We ran HSEsol on AlAg (001) (space group P2_1/m) (6.6 Å film) and found that its calculated bandgap is 0.00 eV.
When InZnScLa (space group P4_2/mmc) is calculated with HISS, the calculated bandgap is 0.00 eV.
We ran mTASK on RuWTaTi (space group P4mm) and found that its calculated bandgap is 0.00 eV.
We ran HSE03 on NbNiO4 (001) (space group C2/m) (12.2 Å film) and found that its calculated bandgap is 0.00 eV.
We ran HSE12s on Co6Fe5Si (001) (space group Immm) (11.8 Å film) and found that its calculated bandgap is 0.00 eV.
When Ga4N3As (010) (space group Cm) (8.4 Å film) is calculated with DFT-HSE06, the calculated bandgap is 1.50 eV.
When Ce2Si7 (space group Cmmm) is calculated with r2SCAN+SOC, the calculated bandgap is 0.00 eV.
We ran HSE03 on MnCo2In (space group Fm-3m) and found that its calculated bandgap is 0.00 eV.